cadmium indium gallium oxide (Cd3InGaO6) [R3m, #160], point defect N_O (site 5 of 6), 16.7% N | DFT (r2SCAN) | lattice constant a: 3.449 Å | lattice constant c: 45.31 Å | mean distance from the doped site to its 4 nearest neighbours: 2.264 Å | change in volume per atom: 1.049 %